First-principles data

compound & symmetry & theory & result \\
\hline
rhombohedral K₃NpPu₃Te₈ (potassium neptunium plutonium telluride) & R3̄m, #166 & r²SCAN+rVV10 & effective mass of conduction electrons within the a–b plane 3.1 m0 \\
monoclinic C₅H₄N₄O & P2₁/c, #14 & r²SCAN+rVV10 & electron effective mass m_e* along the c direction 1.8 m0; electron effective mass m* parallel to the reciprocal axis a* 7.2 m0; electron effective mass m_e* along the b direction 32 m0 \\
orthorhombic Sm(HSeO₃)(SeO₃)·2H₂O & P2₁2₁2₁, #19 & r²SCAN+rVV10 & a-axis electron effective mass 2.2 m0; electron effective mass m_e* along the b direction 2.8 m0 \\
Rb2HfSeS2 & Cmcm & r²SCAN+rVV10 & electron effective mass m_e* along the c direction 0.27 m0; a-axis electron effective mass 2.1 m0; electron effective mass m_e* along the b direction 7.6 m0 \\
trigonal Rb₃Zn₂NiF₉ (rubidium zinc nickel fluoride) & P3̄m1, #164 & r²SCAN+U & effective mass of conduction electrons within the a–b plane 4.9 m0 \\
In2NbBr4Cl2 & C2/m & r²SCAN+rVV10 & effective electron mass at 20° to the a* axis 1.8 m0; m_e* (20° from [001]) 2.5 m0; electron effective mass m_e* along the b direction 2.5 m0 \\
monoclinic NaBN₂H₆ & P2₁/c, #14 & r²SCAN & electron effective mass m_e* along the b direction 1.2 m0; effective electron mass at 9° to the a* axis 1.5 m0; m_e* (9° from [001]) 1.7 m0 \\
Sr3Ge2O7 & I4/mmm & r²SCAN & effective mass of conduction electrons within the a–b plane 0.32 m0; electron effective mass m_e* along the c direction 0.70 m0 \\
triclinic AgRuO₄ (silver ruthenium oxide) & P1̄, #2 & r²SCAN & conduction-band effective mass at 10° from [11̄1] 1.8 m0; conduction-band effective mass at 12° from [111̄] 3.5 m0; conduction-band effective mass at 10° from [011] 9.8 m0 \\
monoclinic KThReN₄ (potassium thorium rhenium nitride) & P2₁/m, #11 & r²SCAN & electron effective mass m_e* along the b direction 1.1 m0; conduction-band effective mass at 23° from [101̄] 1.3 m0; conduction-band effective mass at 10° from [101] 4.4 m0 \\
hexagonal WTeSe & P6̄m2, #187 & r²SCAN+rVV10 & effective mass of conduction electrons within the a–b plane 0.31 m0 \\
trigonal Cs₃Ag₂CdF₉ (cesium silver cadmium fluoride) & P3̄m1, #164 & r²SCAN & effective mass of conduction electrons within the a–b plane 1.1 m0; electron effective mass m_e* along the c direction 1.3 m0 \\
orthorhombic RbPbAuS₂ (rubidium lead gold sulfide) & Cmme, #67 & r²SCAN+rVV10 & electron effective mass m_e* along the c direction 0.22 m0; electron effective mass m_e* along the b direction 0.61 m0; a-axis electron effective mass 0.64 m0 \\
tetragonal CoGaAlS₄ (cobalt gallium aluminum sulfide) & P4₁22, #91 & r²SCAN & electron effective mass m_e* along the c direction 9.9 m0 \\
trigonal AcPdRuO₆ (actinium palladium ruthenium oxide) & P3̄1c, #163 & r²SCAN & effective mass of conduction electrons within the a–b plane 12 m0 \\
triclinic C₁₀H₁₂Cl₂CuN₄O₂ & P1̄, #2 & r²SCAN+rVV10 & m_e* at 17° from a 12 m0; electron effective mass m_e* (18° off the b-axis) 14 m0; electron effective mass at 19° from c* 22 m0 \\
orthorhombic NpSeBr & Pmmn, #59 & r²SCAN+rVV10 & electron effective mass m_e* along the b direction 3.2 m0; a-axis electron effective mass 4.0 m0; electron effective mass m_e* along the c direction 40 m0 \\
trigonal K₂Mg₂Ge₂O₇ & P3̄1m, #162 & r²SCAN & effective mass of conduction electrons within the a–b plane 0.41 m0; electron effective mass m_e* along the c direction 0.45 m0 \\
tetragonal BaCe₂CoS₅ (barium cerium cobalt sulfide) & I4/mcm, #140 & r²SCAN & effective mass of conduction electrons within the a–b plane 4.3 m0; electron effective mass m_e* along the c direction 2.2 m0 \\
monoclinic Li₃As₁₁ (lithium arsenide) & Cm, #8 & r²SCAN & m_e* at 2° from a 0.27 m0; electron effective mass at 2° from c* 0.28 m0; electron effective mass m_e* along the b direction 0.41 m0 \\
monoclinic CsScPuBr₆ (cesium scandium plutonium bromide) & C2, #5 & r²SCAN+rVV10 & a-axis electron effective mass 7.8 m0; electron effective mass m_e* along the b direction 9.9 m0 \\
monoclinic Cs₆AuH₃Br₂ & C2/m, #12 & r²SCAN+rVV10 & electron effective mass m_e* along the b direction 0.32 m0; electron effective mass m_e* along the c direction 0.67 m0; electron effective mass m* parallel to the reciprocal axis a* 42 m0 \\
double perovskite Sr₂NdSbO₆ & - & r²SCAN & electron effective mass at 4° from c* 0.53 m0; electron effective mass m_e* along the b direction 0.58 m0; m_e* at 4° from a 0.65 m0 \\
monoclinic C₁₅H₉ClO & P2₁, #4 & r²SCAN+rVV10 & a-axis electron effective mass 2.5 m0; electron effective mass m_e* along the b direction 14 m0 \\